Calculated properties

Crystal & Space group & Case & Theory & Remark & Result & experimental value \\
\hline
PbTiN$_{2}$ & P3m1 & - & PET-MAD-S 1.6+D3(BJ) (machine-learned potential) & doubtful: the cell is unstable against strain in DFT & elastic constant C$_{11}$ 182.7 GPa; elastic constant C$_{12}$ 89.14 GPa; elastic constant C$_{13}$ 12.51 GPa; elastic constant C$_{33}$ 50.52 GPa; elastic constant C$_{44}$ -106.0 GPa & - \\
CdSe & P6$_{3}$/mmc & - & r2SCAN+D4 & - & calculated band gap 0.6 eV & CdSe (phase not stated): band gap 1.7 eV (n-type electrode) \\
LaYSc$_{2}$O$_{6}$ & P$\bar{3}$m1 & -1.5% (0001) biaxial strain & PBE & - & strain energy 5.129 meV/atom; average in-plane stress (tensile positive) -3.752 GPa & - \\
SrCuOTe & Cmcm & - & PBEsol & - & ΔH$_{f}$ -1.1 eV/atom & - \\